First-principles data

According to r2SCAN, Al2Cu4ScTi in P4/mmm, #123 has a unscreened plasma energy of free electrons of 4.33 eV, a lowest plasmon of 14.95 eV, a plasmonic quality −ε1/ε2 at 633 nm of 0.04, a sunlight absorbed by an opaque piece of 49 %, a daylight through a 10 nm film of 39 % and a width of hyperbolic range of 0.00 eV.